{"formula": "α-cristobalite SiO2(101) slab terminated by 4.9 single Si–OH groups per nm² of surface", "case": "etch step (*NH)SiF2(CH3) + HF(g) + NH3(g) → *NH2 + NH3(g) + SiF3(CH3)(g) (HF breaking the last Si-N back bond, with NH3 as the proton's relay), lateral cell size: 1.63 nm²", "xc": "HSE06-D3(BJ)//r2SCAN+rVV10 with a ωB97M-V cluster correction", "remark": "r2SCAN+rVV10 missed its lab check on barriers; a lower path may exist; a proton is already shared or passed in the adsorbed state", "activation energy from the adsorbed state [eV]": 0.55}
{"formula": "2×1-reconstructed clean Ge(001)", "case": "reaction SbH3(g) → SbH2* + H* (dissociative adsorption) at the two atoms of one dimer (bare Ge and bare Ge), 2.56 nm² simulation cell", "xc": "rev-vdW-DF2//r2SCAN+rVV10", "remark": "r2SCAN+rVV10 missed its lab check on barriers; a barrierless path may exist", "activation energy from the adsorbed state [eV]": 0.62, "apparent barrier referenced to separated reactants [eV]": -0.01, "reverse reaction barrier [eV]": 1.58}
{"formula": "β-Si3N4(0001) with 6.0 NH2 and 6.0 NH per nm²", "case": "reaction N-SiCl3* + NH2 → N-SiCl2(NH2)* + Cl (ligand's substitution by a radical; following N-H* + SiCl4 → N-SiCl3* + HCl; the grafted Si is bonded to one NH of the surface), 1.50 nm² cell", "xc": "rev-vdW-DF2//r2SCAN+rVV10", "remark": "not checked against measurements", "forward barrier from the beginning of the reaction path [eV]": 0.33, "apparent barrier referenced to separated reactants [eV]": -0.02, "activation energy of the reverse reaction starting from the adsorbed products [eV]": 1.56, "overall barrier height, largest energy difference between any state and a later, higher one, counting desorption [eV]": 1.61}
{"formula": "H-Si(100) surface (2×1, 1 H on each dimer atom)", "case": "etch step (*Si)2(*SiH)Si• + CH3Cl(g) → (*Si)2(*SiH)SiCl + CH3(g) (the dangling bond taking Cl from CH3Cl), lateral cell size: 1.18 nm²", "xc": "HSE06-D3(BJ)//r2SCAN+rVV10 with a CCSD(T) cluster correction", "remark": "this method missed its lab check on barriers; semilocal DFT tends to lower or remove radicals' barriers", "activation energy from the adsorbed state [eV]": 0.58, "ΔE‡ measured from the separated reactants [eV]": 0.32, "reverse barrier height measured from the adsorbed product state [eV]": 0.94, "overall activation barrier including desorption (largest uphill energy difference from any state to a later one) [eV]": 0.58}